Calculated properties

elementary step *RhCl(CO)2 + *BH2 → *Rh(CO)2 + *BH2Cl on the Rh(211) surface
functional: rev-vdW-DF2
remark: this method missed its lab check
reaction barrier referenced to the separately adsorbed reactants: 0.89 eV

bare a-InGaZnO4 surface, Si atom (in Cl3Si; bonded to 3 Cl, and to O of the surface) of reacted SiCl4 (split into Cl3Si (on O and Zn) and Cl (on Ga)), adsorbed at an areal density of 0.86/nm²
functional: r²SCAN ΔSCF on r²SCAN+rVV10 geometries
remark: its lab check passed, but had no case like this; one small patch, and a learned potential made the glass; other products may be lower
binding energy Eb of the silicon 2p3/2 level with respect to the vacuum level of the surface without adsorbates (calibrated to one measured line): 109.18 eV

OSiO adsorbed on Si-terminated PtSi(011) (axes b < a < c)
functional: r²SCAN+rVV10//rev-vdW-DF2
remark: the same calculation in rev-vdW-DF2 missed its lab check
reaction energy to form it from the gases H2O, SiH4 and H2: -3.18 eV

NH2/NH-terminated amorphous Si3N4 (4.3 NH2/nm², 4.3 NH/nm²), reaction N-H* + MoCl5 → N-MoCl4* + HCl at a full inhibitor layer of butylamine (bound by BuNH2 → C4H11N*; 1.7 per nm²), 1.16 nm² supercell
functional: optB88-vdW//r²SCAN+rVV10
remark: not checked against measurements; an unconfirmed saddle; its edge-sharing tetrahedra may be unusually reactive; one patch of a glass that a learned potential made; the slab has a lower form
ETS relative to the separated reactants: -1.91 eV
activation energy from the adsorbed state: 0.41 eV
ΔETS, inhibited minus uninhibited surface, each at its best site: -0.89 eV